Computed values

At the ωB97M-V/SMD//B3LYP-D4 level, the second transition state in the aqueous cleavage of the Zn-O bond of Zn(OH)(H2O)2-OSn(OH)3 (a cluster model of an oxide of In, Ga, Zn or Sn, such as IGZO or ITO) by HF (3 further explicit waters, etchant at 1 mol/L, a path on which the metal first binds the new group; at this point: Zn-O breaks) shows a central Zn atomic charge (IAO) of 1.58 e and a charge of the departing O atom in the intrinsic atomic orbital basis of -0.95 e.